r2SCAN+rVV10 gives La₄RhAsTe₂ (P2/m) a states at the Fermi level per eV per atom of its element (La 5d) of 1.03, a states at the Fermi level per eV per atom of its element (La 4f) of 0.094, a states at the Fermi level per eV per atom of its element (Rh 4d) of 0.28, a states at the Fermi level per eV per atom of its element (As 4s) of 0.003, a states at the Fermi level per eV per atom of its element (As 4p) of 0.11 and a states at the Fermi level per eV per atom of its element (Te 5s) of 0.009.
r2SCAN predicts that the Ba-Cu-Au-Ga compound Ba₂CuAu₆Ga (R3̄m) has a states at the Fermi level per eV per atom of its element (Ba 5d) of 0.52, a states at the Fermi level per eV per atom of its element (Cu 3d) of 0.12, a states at the Fermi level per eV per atom of its element (Au 5d) of 0.063, a states at the Fermi level per eV per atom of its element (Ga 4s) of 0.12 and a states at the Fermi level per eV per atom of its element (Ga 4p) of 0.34.
r2SCAN gives the Hf-Ni-Rh-Ga compound HfNiRhGa (F4̄3m) a states at the Fermi level per eV per atom of its element (Hf 5d) of 0.30, a states at the Fermi level per eV per atom of its element (Ni 3d) of 0.42, a states at the Fermi level per eV per atom of its element (Rh 4d) of 0.44, a states at the Fermi level per eV per atom of its element (Ga 4s) of 0.016 and a states at the Fermi level per eV per atom of its element (Ga 4p) of 0.21.
r2SCAN predicts that the Cu-Au-In compound Cu₃Au₁₂In (P4/mmm) has a states at the Fermi level per eV per atom of its element (Cu 3d) of 0.080, a states at the Fermi level per eV per atom of its element (Au 5d) of 0.11, a states at the Fermi level per eV per atom of its element (In 5s) of 0.12 and a states at the Fermi level per eV per atom of its element (In 5p) of 0.49.
r2SCAN gives the V-Zn compound V₃Zn₄ (P2₁/m) a states at the Fermi level per eV per atom of its element (V 3d) of 0.74 and a states at the Fermi level per eV per atom of its element (Zn 3d) of 0.010.
r2SCAN gives Ca2BiO4 (Pbam) a states at the Fermi level per eV per atom of its element (Ca 3d) of 0.060, a states at the Fermi level per eV per atom of its element (Bi 6s) of 0.56, a states at the Fermi level per eV per atom of its element (Bi 6p) of 0.005 and a states at the Fermi level per eV per atom of its element (O 2p) of 0.35.
r2SCAN predicts that the Zr-Os-Al compound Zr₆Os₇Al₁₆ (Fm3̄m) has a states at the Fermi level per eV per atom of its element (Zr 4d) of 1.15, a states at the Fermi level per eV per atom of its element (Os 5d) of 0.60 and a states at the Fermi level per eV per atom of its element (Al 3p) of 0.22.
r2SCAN gives antiperovskite Fe₃RhN (Pm3̄m) a states at the Fermi level per eV per atom of its element (Fe 3d) of 0.82, a states at the Fermi level per eV per atom of its element (Rh 4d) of 0.38 and a states at the Fermi level per eV per atom of its element (N 2p) of 0.10.
r2SCAN+rVV10 gives CaHfSb (P4/nmm) a states at the Fermi level per eV per atom of its element (Ca 3d) of 0.10, a states at the Fermi level per eV per atom of its element (Hf 5d) of 0.64, a states at the Fermi level per eV per atom of its element (Sb 5s) of 0.004 and a states at the Fermi level per eV per atom of its element (Sb 5p) of 0.041.
r2SCAN gives the Nb-Ru-Pt compound NbRu₂Pt (P4/mmm) a states at the Fermi level per eV per atom of its element (Nb 4d) of 0.34, a states at the Fermi level per eV per atom of its element (Ru 4d) of 0.91 and a states at the Fermi level per eV per atom of its element (Pt 5d) of 0.26.
r2SCAN predicts that Ni₆InSb (nickel indium antimonide) (Pmm2) has a states at the Fermi level per eV per atom of its element (Ni 3d) of 0.65, a states at the Fermi level per eV per atom of its element (In 5s) of 0.038, a states at the Fermi level per eV per atom of its element (In 5p) of 0.21, a states at the Fermi level per eV per atom of its element (Sb 5s) of 0.046 and a states at the Fermi level per eV per atom of its element (Sb 5p) of 0.26.
r2SCAN+rVV10 predicts that LaIrBr (lanthanum iridium bromide) (P3̄m1) has a states at the Fermi level per eV per atom of its element (La 5d) of 0.10, a states at the Fermi level per eV per atom of its element (La 4f) of 0.027, a states at the Fermi level per eV per atom of its element (Ir 5d) of 0.46 and a states at the Fermi level per eV per atom of its element (Br 4p) of 0.029.
r2SCAN gives TiTa2Si (Cmcm) a states at the Fermi level per eV per atom of its element (Ti 3d) of 0.74, a states at the Fermi level per eV per atom of its element (Ta 5d) of 0.65 and a states at the Fermi level per eV per atom of its element (Si 3p) of 0.081.
r2SCAN predicts that Ba5Sn3 (I4/mcm) has a states at the Fermi level per eV per atom of its element (Ba 5d) of 0.16, a states at the Fermi level per eV per atom of its element (Sn 5s) of 0.010 and a states at the Fermi level per eV per atom of its element (Sn 5p) of 0.18.
r2SCAN gives the La-Pd-In-Al compound La₂Pd₄InAl (P3̄m1) a states at the Fermi level per eV per atom of its element (La 5d) of 0.59, a states at the Fermi level per eV per atom of its element (La 4f) of 0.077, a states at the Fermi level per eV per atom of its element (Pd 4d) of 0.15, a states at the Fermi level per eV per atom of its element (In 5s) of 0.045, a states at the Fermi level per eV per atom of its element (In 5p) of 0.65 and a states at the Fermi level per eV per atom of its element (Al 3p) of 0.62.
r2SCAN predicts that the Pt-Fe-Al compound Pt₂FeAl (Pmmn) has a states at the Fermi level per eV per atom of its element (Pt 5d) of 0.23, a states at the Fermi level per eV per atom of its element (Fe 3d) of 0.71 and a states at the Fermi level per eV per atom of its element (Al 3p) of 0.21.